Task: estimate the r2SCAN result for Hf4PtAu7Al4 in Imm2 (middle one of the dopant pairs) (remark: doubtful).
Answer: defect pairing energy (negative when pairing is favourable) 0.172 eV

Q: What does r2SCAN give for Ag substituting for Co (12-fold site) in Co2Al5 in P63/mmc (1 in 8)?
A: The energy of substitution is 2.03 eV.